* InAlP2 (P-4m2) with Ge on 6.25% of the Al sites (6.8×10²⁰ cm⁻³), ordered alloy, periodic array of neutral dopants, at the undoped r2SCAN lattice, no spin-orbit coupling: DFT (r2SCAN) (remark: not checked against measurements) computed mean energy of the minority-spin impurity band in the gap (above the valence band edge) 1.87 eV, computed bottom of the minority-spin impurity band in the gap (above the valence band edge) 1.68 eV, computed top of the minority-spin impurity band in the gap (above the valence band edge) 1.98 eV, filling of the minority-spin impurity band in the gap 2 %, share on Ge of the minority-spin impurity band in the gap 27 %, share on Ge's neighbors of the minority-spin impurity band in the gap 39 %